Simulation summary

The reaction B-O + HF → B-F + H-O of one molecule with one B-O bond in borosilicate glass with four B to 15 Si (modelled as Si30B8O72) (at one 1.37 Å bond picked for a low transition state, with the attacked B bonded to 3 O, and the leaving O to 1 B and 1 Si at an angle of 125° to the bond) was studied in PBE0-D3(BJ) on r2SCAN+rVV10 geometries (remark: the glass is a bond-switching model; the attacked bond doesn't fully break), where its calculated electronic gap of the cell at k = 0 in the transition state (TS) equals 8.25 eV and its calculated Γ-point band gap of the product supercell equals 8.15 eV.

Within PBE0-D3(BJ) on r2SCAN+rVV10 geometries, the reaction Si-C + H2O → Si-OH + H-C of one molecule with one Si-C bond in hydrogenated amorphous silicon carbon nitride (SiCN:H) with 39 at.% H (model composition Si<sub>36</sub>N<sub>22</sub>C<sub>28</sub>H<sub>54</sub>) (for one representative 1.89 Å Si–C bond, attacked Si coordinated by 3 N and 1 C, leaving C by 2 H and 2 Si, at 107°, 110° and 115° to the breaking bond) (remark: the glass is a bond-switching model) is found to have a calculated HOMO–LUMO gap at Γ of the initial molecule-free cell of 5.46 eV, a calculated E<sub>g</sub>(Γ) of the cell in the reactant complex of 5.50 eV, a calculated electronic gap of the cell at k = 0 in the transition state (TS) of 5.27 eV and a calculated Γ-point band gap of the product supercell of 5.43 eV.

The reaction Si-N + HF → Si-F + H-N of one molecule with one Si-N bond in amorphous SiOCN containing 11 atomic percent hydrogen (modeled as Si<sub>40</sub>O<sub>40</sub>N<sub>18</sub>C<sub>10</sub>H<sub>14</sub>) (for one 1.73 Å Si–N bond chosen for a low-energy transition state, attacked Si bonded to 2 O, 1 N and 1 C, leaving N bonded to 3 Si at 107° and 135° to that bond) was studied in r2SCAN+rVV10 (remark: the glass is a bond-switching model), where its calculated HOMO–LUMO gap at Γ of the initial molecule-free cell equals 4.89 eV and its calculated E<sub>g</sub>(Γ) of the cell in the reactant complex equals 4.91 eV.

The reaction Al-N + H2O → Al-OH + H-N of one molecule with one Al-N bond in non-crystalline AlN (reaction at one typical 1.83 Å bond, where the attacked Al has 4 N ligands and the departing N binds 4 Al at 104°, 108° and 114° to that bond) was studied in PBE0-D3(BJ) on r2SCAN+rVV10 geometries (remark: a learned potential made the glass), where its calculated HOMO–LUMO gap at Γ of the initial molecule-free cell equals 4.21 eV.